First-principles data

At the PBEsol with spin–orbit coupling + a Boltzmann-Landauer line model level, a polycrystalline fcc Au interconnect line with 1 nm of nonconducting liner (trench twice as deep as wide, 295 K, diffuse walls, no grain boundaries) (remark: not checked against measurements; some of the line model's inputs missed their lab checks) shows a resistance per length, 12 nm wide trench of 371 Ω/μm.